formula & case & method & ΔH$_f$ [eV atom⁻¹] \\
\hline
BiSb$_2$ScSe$_2$Te$_4$ & two-dimensional (2D) nanosheet & MACE-MPA-0 (machine-learned potential) & -0.52 \\